DFT results

TiN(111) capped by 1 ML O in the next-layer N positions, with one in three O bearing H, reaction O-H* + Hf(MeCp)2Me2 → O-Hf(MeCp)Me2* + MeCpH (Hf(MeCp)2Me2 = dimethylbis(methylcyclopentadienyl)hafnium), cell footprint 1.62 nm²
functional: RPBE//r2SCAN+rVV10
remark: not checked against measurements
reaction energy including product desorption, relative to the separated reactants: 0.23 eV

NH2/NH-terminated amorphous Si3N4 (4.3 NH2/nm², 4.3 NH/nm²), reaction N-H* + MoCp2H2 → N-MoH2(C5H5)* + CpH (MoCp2H2 = bis(cyclopentadienyl)dihydridomolybdenum) at a full inhibitor layer of acetic acid (bound by AcOH + NH2* → C2H3O2* + NH3; 4.3 per nm²), cell footprint 1.16 nm²
functional: optB88-vdW//r2SCAN+rVV10
remark: not checked against measurements; its edge-sharing tetrahedra may be unusually reactive; one patch of a glass that a learned potential made; other bonds change too; the slab has a lower form
ΔE_rxn (separated reactants → adsorbed products): 0.90 eV
reaction energy including product desorption, relative to the separated reactants: 1.99 eV

OH-terminated amorphous SiO2 (4.1 OH nm⁻²), reaction Ru(tmm)(CO)3 → Ru(tmm)(CO)2* + CO (Ru(tmm)(CO)3 = tricarbonyl(trimethylenemethane)ruthenium) at a full inhibitor layer of octylphosphonic acid (bound by OctPO3H2 + OH* → PC8H18O3* + H2O; 4.1 per nm²), cell footprint 1.45 nm², gas pressure set to 10 Pa
functional: transition-state theory on ωB97M-V//r2SCAN+rVV10
remark: not checked against measurements; from a constrained structure, not a true saddle; one patch of a glass that a learned potential made; the final products' energy is unknown; the slab has a lower form; with estimated vibrations
log10 of the site-normalized net reaction rate in s⁻¹ at 150 °C, with competing channels neglected: -65.7
log10 of the site-normalized net reaction rate in s⁻¹ at 250 °C, with competing channels neglected: -53.5
log10 of the site-normalized net reaction rate in s⁻¹ at 350 °C, with competing channels neglected: -45.2

bare W(110), reaction [C6H5N]H* + Ta(NMe2)5 → [C6H5N]Ta(NMe2)4* + HNMe2 (Ta(NMe2)5 = pentakis(dimethylamido)tantalum) at a full inhibitor layer of aniline (bound by aniline → C6H6N* + ½ H2; 2.7 per nm²), 1.48 nm² cell
functional: rev-vdW-DF2//r2SCAN+rVV10
remark: not checked against measurements
transition-state energy referenced to the reactants at infinite separation: 1.06 eV
ΔE‡ (from the adsorbed state): 1.95 eV
ΔE_rxn (separated reactants → adsorbed products): 0.51 eV
reaction energy including product desorption, relative to the separated reactants: 0.74 eV

amorphous HfO2 with 6.7 OH per nm², carrying the product of Ru(tmm)(CO)3 → Ru(tmm)(CO)2* + CO, reaction Ru(tmm)(CO)2* + H2 → RuH(CO)2(tmm·H)* (and then RuC6H8O2 leaves to the gas), cell footprint 1.19 nm², gas pressure set to 10 Pa
functional: transition-state theory on optB88-vdW//r2SCAN+rVV10
remark: not checked against measurements; an upper limit; one patch of a glass that a learned potential made
log10 of the site-normalized net reaction rate in s⁻¹ at 150 °C, with competing channels neglected: -3.4
log10 of the site-normalized net reaction rate in s⁻¹ at 250 °C, with competing channels neglected: -2.0
log10 of the site-normalized net reaction rate in s⁻¹ at 350 °C, with competing channels neglected: -1.0
log10 of the site-normalized net reaction rate in s⁻¹ at 450 °C, with competing channels neglected: -0.3

pristine Ru(0001), reaction RuO4 → RuO3* + O* at a full inhibitor layer of 1-hexyne (bound by BuCCH → C6H9* + ½ H2; 6.3 per nm²), less one molecule per cell,, cell footprint 1.57 nm², gas pressure set to 10 Pa
functional: transition-state theory on r2SCAN+rVV10
remark: not checked against measurements; a structure isn't fully relaxed; from a constrained structure, not a true saddle; the adsorbed precursor is ionized, so this holds only at about one per cell; the inhibitors move aside, over an unknown barrier; the top may be a constrained point on the way into the layer; with estimated vibrations
log10 A (s⁻¹), reaction from the adsorbed state, 250 °C: 12.1
log10(k/s⁻¹) from the adsorbed state at 250 °C: 9.2

OH-terminated amorphous Al2O3 (7.2 OH nm⁻²), reaction O-H* + MoO2Cl2 → O-MoO2Cl* + HCl at a full inhibitor layer of butylsilane (bound by SiH3(nBu) + H* → SiC4H11* + H2; 2.7 per nm²), less one molecule per cell,, cell footprint 1.11 nm²
functional: r2SCAN+rVV10
remark: not checked against measurements; a higher saddle may lie on the way; an unconfirmed saddle; one patch of a glass that a learned potential made; the slab has a lower form
transition-state energy referenced to the reactants at infinite separation: -0.37 eV
ΔE‡ (from the adsorbed state): 0.42 eV

Mo(110) surface covered by half a monolayer of oxygen on triply coordinated sites in a (2×1) pattern, HfCl4 adsorbed on a full inhibitor layer of aniline (bound by aniline → C6H6N* + ½ H2; 3.9 per nm²), less one molecule per cell,, cell footprint 1.82 nm², gas pressure set to 10 Pa
functional: transition-state theory on optB88-vdW//r2SCAN+rVV10
remark: not checked against measurements; it binds more strongly between the inhibitors; rates may be too high at low temperature; with estimated vibrations
log10 of the equilibrium fractional coverage by the intact molecule at 250 °C, ignoring reactions: -6.0

bare cubic TaN(100), distorted, reaction RuCpEt(CO)2 → C9H9O2Ru* + H* (by C-H scission, with the H going to the surface's N; RuCpEt(CO)2 = dicarbonyl(cyclopentadienyl)(ethyl)ruthenium), 1.54 nm² cell
functional: optB88-vdW//r2SCAN+rVV10
remark: not checked against measurements; a structure isn't fully relaxed; its electronic state is in doubt; the ideal slab's distortion is peculiar to this cell
reaction energy from the separated reactants to the adsorbed products, with the surface annealed: -1.91 eV

hydroxylated monoclinic ZrO2(-111), with 4.5 bridging OH per nm², carrying the product of O-H* + Ru(PhEt)(Et-chd) → O-Ru(PhEt)(Et-chd·H)*, reaction Ru(PhEt)(Et-chd·H)* + H2 → RuH(PhEt)* + Et-chd·H2, 1.33 nm² cell
functional: rev-vdW-DF2//r2SCAN+rVV10
remark: not checked against measurements
ΔE_rxn (separated reactants → adsorbed products): -0.22 eV
reaction energy including product desorption, relative to the separated reactants: -0.10 eV
ΔE_des (gaseous product): 0.12 eV

pristine Cu(111), reaction [C6H5N]H* + Cu(hfac)2 → [C6H5N]Cu(hfac)* + Hhfac (Cu(hfac)2 = bis(hexafluoroacetylacetonato)copper) at a full inhibitor layer of aniline (bound by aniline → C6H6N* + ½ H2; 5.4 per nm²), cell footprint 1.48 nm², gas pressure set to 10 Pa
functional: transition-state theory on r2SCAN+rVV10
remark: not checked against measurements; a lower path may exist; crowded by its periodic images; from a constrained structure, not a true saddle; with estimated vibrations
Arrhenius activation energy at 250 °C, relative to the adsorbed state: 5.79 eV
log10 A (s⁻¹), reaction from the adsorbed state, 250 °C: 14.0
log10(k/s⁻¹) from the adsorbed state at 250 °C: -41.8

amorphous RuO2 film on Ru(0001) bearing 3.8 OH/nm² (model of the native oxide on Ru), reaction Ru(EtCp)2 → C14H17Ru* + H* (by C-H scission; Ru(EtCp)2 = bis(ethylcyclopentadienyl)ruthenium) at a full inhibitor layer of butylphosphonic acid (bound by BuPO3H2 + OH* → PC4H10O3* + H2O; 3.8 per nm²), cell footprint 1.57 nm², gas pressure set to 10 Pa
functional: transition-state theory on optB88-vdW//r2SCAN+rVV10
remark: not checked against measurements; its electronic state is in doubt; one patch of a glass that a learned potential made; with estimated vibrations
log10(k/s⁻¹) from the adsorbed state at 250 °C: -11.4

pristine Co(0001), bis(ethylcyclopentadienyl)ruthenium adsorbed on a full inhibitor layer of butylphosphonic acid (bound by BuPO3H2 → PC4H10O3* + ½ H2; 5.4 per nm²), less one molecule per cell,, cell footprint 1.47 nm², gas pressure set to 10 Pa
functional: transition-state theory on r2SCAN+rVV10
remark: not checked against measurements; with estimated vibrations
log10 of the equilibrium fractional coverage by the intact molecule at 250 °C, ignoring reactions: -9.4

a-MoO3 with 4.1 OH/nm² (Mo native oxide model), full inhibitor layer of bis(dimethylamino)dimethylsilane (bound by SiMe2(NMe2)2 + H* → SiC4H12N* + C2H7N), 2.0 molecules per nm² in a 1.46 nm² surface cell
functional: r2SCAN+rVV10
remark: one patch of a glass that a learned potential made; this layer may not form
θ_vdW: 0.78
maximum opening diameter: 3.0 angstrom
mean thickness of the molecular layer, from the surface to each molecule's top atom: 3.6 angstrom

OH/H-terminated Si(100)-(2×1) (one of each per dimer, all OH on the same side of the dimer row), reaction Si-H* + Ru(tmm)(CO)3 → Si-Ru(CO)3(tmm·H)* (Ru(tmm)(CO)3 = tricarbonyl(trimethylenemethane)ruthenium) at a full inhibitor layer of (dimethylamino)trimethylsilane (bound by SiMe3(NMe2) + H* → SiC3H9* + C2H7N; 3.4 per nm²), less one molecule per cell,, cell footprint 1.18 nm², gas pressure set to 10 Pa
functional: transition-state theory on optB88-vdW//r2SCAN+rVV10
remark: not checked against measurements; its electronic state is in doubt; the product can fall back, so it assumes a further step that takes 1 s; with estimated vibrations
log10 of the site-normalized net reaction rate in s⁻¹ at 150 °C, with competing channels neglected: -26.0
log10 of the site-normalized net reaction rate in s⁻¹ at 250 °C, with competing channels neglected: -23.8
log10 of the site-normalized net reaction rate in s⁻¹ at 350 °C, with competing channels neglected: -22.3

amorphous WO3 with 4.1 OH per nm² (a model of tungsten's native oxide), carrying the product of O-H* + Ru(EtCp)(dmpd) → O-Ru(EtCp)* + Hdmpd, reaction Ru(EtCp)* + H2 → RuH* + EtCpH, cell footprint 1.46 nm²
functional: rev-vdW-DF2//r2SCAN+rVV10
remark: not checked against measurements; a lower path may exist; one patch of a glass that a learned potential made; the precursor's own reaction is doubtful
ΔE‡ (from the adsorbed state): 1.06 eV
transition-state energy referenced to the reactants at infinite separation: 0.70 eV